DFT results

TaMo$_{2}$B$_{6}$ (space group P6/mmm), neutral vacant Ta site (VTa), periodic cell with 36 atoms by DFT (PBEsol) -> mean radial displacement of the defect's first coordination shell (positive outward) -0.057 Å, greatest distance moved by any host atom 0.058 Å
Cd$_{3}$SeTe$_{2}$ (space group P3m1), neutral vacant Te site (VTe) (site 4 of 4), periodic cell with 36 atoms by DFT (PBEsol) -> mean radial displacement of the defect's first coordination shell (positive outward) -0.465 Å, greatest distance moved by any host atom 0.876 Å
CaAl2CGe (space group P3m1), neutral Ca vacancy, 30-atom cell by DFT (PBE) -> mean radial displacement of the defect's first coordination shell (positive outward) -0.102 Å, greatest distance moved by any host atom 0.224 Å
LaNi$_{2}$P$_{2}$ (space group I4/mmm), neutral vacant P site (VP), periodic cell with 25 atoms by DFT (PBE) -> mean radial displacement of the defect's first coordination shell (positive outward) 0.276 Å, greatest distance moved by any host atom 0.346 Å
WSiC$_{2}$ (space group P6$_{3}$mc), neutral antisite Si on the C sublattice (SiC) (next to 1 Si and 3 W), periodic cell with 32 atoms by DFT (PBEsol) -> mean radial displacement of the defect's first coordination shell (positive outward) 0.358 Å, greatest distance moved by any host atom 0.666 Å
GeSn$_{5}$N$_{8}$ (space group F-43m), neutral antisite Ge on the Sn sublattice (GeSn) (4-fold site), periodic cell with 28 atoms by DFT (PBEsol) -> mean radial displacement of the defect's first coordination shell (positive outward) -0.123 Å, greatest distance moved by any host atom 0.124 Å
Ti$_{2}$S$_{3}$Se (space group P3m1), neutral vacant Se site (VSe), periodic cell with 24 atoms by PBE+D3(BJ) -> mean radial displacement of the defect's first coordination shell (positive outward) 0.244 Å, greatest distance moved by any host atom 0.760 Å
SnSi$_{5}$C$_{6}$ (space group P3m1), neutral vacant Si site (VSi) (site 5 of 5), periodic cell with 36 atoms by DFT (PBE) -> mean radial displacement of the defect's first coordination shell (positive outward) 0.258 Å, greatest distance moved by any host atom 0.287 Å
InGaNAs (space group R3m), neutral antisite In on the Ga sublattice (InGa), periodic cell with 28 atoms by DFT (PBEsol) -> mean radial displacement of the defect's first coordination shell (positive outward) 0.304 Å, greatest distance moved by any host atom 0.308 Å
YScIn2N4 (space group R-3m), neutral Y-on-Sc antisite, 32-atom cell by DFT (PBE) -> mean radial displacement of the defect's first coordination shell (positive outward) 0.065 Å, greatest distance moved by any host atom 0.065 Å
MgCdZn$_{2}$O$_{4}$ (space group P3m1), neutral vacant O site (VO) (site 3 of 8), periodic cell with 48 atoms by DFT (PBE) -> mean radial displacement of the defect's first coordination shell (positive outward) -0.166 Å, greatest distance moved by any host atom 0.324 Å
gallium selenide (GaSe) (space group P-6m2), neutral vacant Ga site (VGa) (site 1 of 2), -0.75% biaxial strain in the (0001) plane, 32-atom supercell by PBE+D3(BJ) -> mean radial displacement of the defect's first coordination shell (positive outward) -0.608 Å, greatest distance moved by any host atom 1.185 Å
MgCdZn$_{4}$O$_{6}$ (space group Pmm2), neutral vacant O site (VO) (next to 1 Cd and 3 Zn), periodic cell with 24 atoms by DFT (PBEsol) -> mean radial displacement of the defect's first coordination shell (positive outward) -0.174 Å, greatest distance moved by any host atom 0.439 Å
Ba$_{2}$HfZrO$_{6}$ (space group Fm-3m), neutral vacant Hf site (VHf), periodic cell with 40 atoms by DFT (PBEsol) -> mean radial displacement of the defect's first coordination shell (positive outward) 0.093 Å, greatest distance moved by any host atom 0.143 Å
HfTiN (space group Cmmm), neutral vacant N site (VN) (next to 2 Hf and 4 Ti), periodic cell with 24 atoms by DFT (r2SCAN) -> mean radial displacement of the defect's first coordination shell (positive outward) 0.046 Å, greatest distance moved by any host atom 0.100 Å
MgZnGe$_{2}$O$_{6}$ (space group R3), neutral vacant Mg site (VMg), periodic cell with 40 atoms by DFT (PBEsol) -> mean radial displacement of the defect's first coordination shell (positive outward) 0.072 Å, greatest distance moved by any host atom 0.173 Å
Cd$_{3}$ZnSe$_{2}$Te$_{2}$ (space group P3m1), neutral antisite Cd on the Se sublattice (CdSe) (next to 3 Cd and 1 Zn), periodic cell with 32 atoms by DFT (r2SCAN) -> mean radial displacement of the defect's first coordination shell (positive outward) 0.154 Å, greatest distance moved by any host atom 0.406 Å
InAlAs$_{2}$ (space group R3m), neutral antisite Al on the As sublattice (AlAs) (next to 1 Al and 3 In), periodic cell with 32 atoms by DFT (PBEsol) -> mean radial displacement of the defect's first coordination shell (positive outward) 0.038 Å, greatest distance moved by any host atom 0.193 Å
Al$_{2}$InN$_{3}$ (space group Cmc2$_{1}$), neutral vacant In site (VIn), periodic cell with 48 atoms by DFT (PBE) -> mean radial displacement of the defect's first coordination shell (positive outward) 0.191 Å, greatest distance moved by any host atom 0.214 Å
SnPt3S4Se4 (space group P2/m), neutral Pt-on-Se antisite (next to 1 Pt and 2 Sn), 24-atom cell by rVV10 -> mean radial displacement of the defect's first coordination shell (positive outward) -0.123 Å, greatest distance moved by any host atom 0.188 Å
zinc-blende gallium arsenide (space group F-43m), neutral antisite Ga on the As sublattice (GaAs), periodic cell with 32 atoms by DFT (PBEsol) -> mean radial displacement of the defect's first coordination shell (positive outward) -0.012 Å, greatest distance moved by any host atom 0.013 Å
MgCdZnO$_{3}$ (space group P3m1), neutral vacant Cd site (VCd), periodic cell with 24 atoms by DFT (PBEsol) -> mean radial displacement of the defect's first coordination shell (positive outward) 0.093 Å, greatest distance moved by any host atom 0.105 Å
YSc$_{3}$In$_{2}$N$_{6}$ (space group Pmm2), neutral vacant Sc site (VSc) (site 1 of 3), periodic cell with 24 atoms by DFT (PBE) -> mean radial displacement of the defect's first coordination shell (positive outward) 0.206 Å, greatest distance moved by any host atom 0.255 Å
YNbO4 (space group P2/c), neutral Y-on-Nb antisite, 24-atom cell by DFT (PBEsol) -> mean radial displacement of the defect's first coordination shell (positive outward) 0.247 Å, greatest distance moved by any host atom 0.348 Å
Au2InGa2 (space group P63/mmc), neutral In vacancy, 30-atom cell by DFT (r2SCAN) -> mean radial displacement of the defect's first coordination shell (positive outward) -0.015 Å, greatest distance moved by any host atom 0.084 Å
Ga3AsSb2 (space group I-4m2), neutral Ga vacancy (next to 4 Sb), 30-atom cell by DFT (PBEsol) -> mean radial displacement of the defect's first coordination shell (positive outward) -0.420 Å, greatest distance moved by any host atom 0.427 Å
Ga$_{5}$AlN$_{6}$ (space group P31m), neutral vacant N site (VN) (site 1 of 3), periodic cell with 36 atoms by DFT (PBEsol) -> mean radial displacement of the defect's first coordination shell (positive outward) -0.066 Å, greatest distance moved by any host atom 0.074 Å
TaMoS2Se2 (space group P3m1), neutral Se-on-S antisite (next to 3 Mo), 24-atom cell by PBE+D3(BJ) -> mean radial displacement of the defect's first coordination shell (positive outward) 0.028 Å, greatest distance moved by any host atom 0.028 Å
NiCuAl$_{2}$ (space group P4/mmm), neutral vacant Al site (VAl), periodic cell with 32 atoms by DFT (PBE) -> mean radial displacement of the defect's first coordination shell (positive outward) -0.038 Å, greatest distance moved by any host atom 0.160 Å
CdZn4Se5 (space group Cm), neutral Se vacancy (site 4 of 5), 30-atom cell by DFT (PBEsol) -> mean radial displacement of the defect's first coordination shell (positive outward) -0.284 Å, greatest distance moved by any host atom 0.668 Å
MgZnO2 (space group P-4m2), neutral Mg vacancy, 32-atom cell by DFT (PBEsol) -> mean radial displacement of the defect's first coordination shell (positive outward) 0.205 Å, greatest distance moved by any host atom 0.212 Å
4Hb-tantalum diselenide, neutral vacant Ta site (VTa) (site 2 of 2), periodic cell with 36 atoms by r2SCAN+D3(BJ) -> mean radial displacement of the defect's first coordination shell (positive outward) -0.007 Å, greatest distance moved by any host atom 0.086 Å